G0W0@r2SCAN (with r2SCAN's spin-orbit coupling added) gives BaAl2Te4 [P4/nbm] a calculated direct bandgap Eg,dir (G0W0 with SOC) of 2.64 eV and a smallest vertical gap minus band gap by single-shot GW including spin-orbit effects of 0.00 eV.
G0W0@r2SCAN (with r2SCAN's spin-orbit coupling added) predicts that SrHgTeS [Cmc2_1, no. 36] has a calculated direct bandgap Eg,dir (G0W0 with SOC) of 1.48 eV and a smallest vertical gap minus band gap by single-shot GW including spin-orbit effects of 0.01 eV.
G0W0@r2SCAN (with r2SCAN's spin-orbit coupling added) predicts that NaSbP2Se6 [P2_1, no. 4] has a calculated direct bandgap Eg,dir (G0W0 with SOC) of 2.55 eV and a smallest vertical gap minus band gap by single-shot GW including spin-orbit effects of 0.06 eV.
G0W0@r2SCAN (with r2SCAN's spin-orbit coupling added) predicts that KBiO2 [R-3m, no. 166] has a calculated direct bandgap Eg,dir (G0W0 with SOC) of 2.66 eV and a smallest vertical gap minus band gap by single-shot GW including spin-orbit effects of 0.92 eV.